Simulation summary

Within r2SCAN shifted to the HSE06 gap, rhombohedral Mg3Si9B36C (No. 160) is found to have a n⊥c (λ = 589 nm) of 3.29 and an index of refraction for c-polarized light (589 nm) of 3.16.
monoclinic C11H11ClNO5Re (No. 7) was studied in r2SCAN+rVV10, where its hole effective mass at 7 degrees from the crystallographic a direction equals 28 m₀.
Within r2SCAN shifted to the HSE06 gap, monoclinic TlPuTeO6 (No. 12) is found to have a refractive index extrapolated to infinite wavelength of 2.08, an ion-clamped dielectric constant of 4.32, an index of refraction at 589 nm of 2.21, a zero-frequency electronic birefringence Δn(0) of 0.186, a Δn(589 nm) of 0.340 and an E_onset (direct absorption, α = 1/μm) of 2.37 eV.
Within r²SCAN, tetragonal ordered Sc2Mg0.5Zn2.5 (No. 123) is found to have a DOS at EF of 0.65 per eV per atom.